Computed values

Q: What does GGA-PBEsol give for the band of the O-H stretch of hydrogen-bonded OH bonded to Si (one mode per cell) at the reacting site after the step O-Hf(OMe)3* → O-HfH(OMe)2* + H2C=O (earlier: Hf(OMe)4 monomer binds at O-H and loses OMe as MeOH) on hydroxylated α-cristobalite SiO₂(101) (single silanols, 4.9 OH/nm²) (1.6 nm² cell) (remark: not checked against measurements; another conformer than in r2SCAN+rVV10; the product may have lower forms)?
A: The IR intensity per cell with the field normal to the surface is 320 km/mol.

Q: What does r2SCAN+rVV10 give for the band of the bend of NH bonded to Hf and Si (one mode per cell) at the reacting site after the step N-H* + HfCl4 → N-HfCl3* + HCl on β-Si₃N₄(101̄0) with NH₂ and NH coverages of 4.5 and 4.5 nm⁻² (1.3 nm² cell) (remark: not checked against measurements; the product may have lower forms)?
A: The IR intensity per cell with the field normal to the surface is 86 km/mol.